Crystal; Space group; Method; Result
Li2NiPt6Ga3; I4/mmm, tetragonal; DFT-PBEsol; "volumetric mass density 14.93 g/cc; energy above the lowest-energy combination of other phases 3 meV atom⁻¹; electronic DOS g(E_F) 0.46 per eV per atom"
CuAuCrO5; Pbcm, orthorhombic; r2SCAN+U; "volumetric mass density 5.64 g/cc; energy above the lowest-energy combination of other phases 35 meV atom⁻¹"